Calculated properties

We ran rev-vdW-DF2 on the reaction SiH2Cl2* → SiH2Cl* + Cl* on Si-terminated PtSi(011) (axes b < a < c) precovered with 3.8 CH3 per nm² (1.58 nm² cell) and found that its Cl-Si bond length in the transition state (breaking bond) is 2.37 angstrom, its magnitude of the imaginary vibrational wavenumber at the saddle point, slab kept rigid is 166 cm-1, its net atomic Bader charges summed over the adsorbate in the transition state is -0.26 e and its change in forward activation energy on including zero-point energy is -0.06 eV.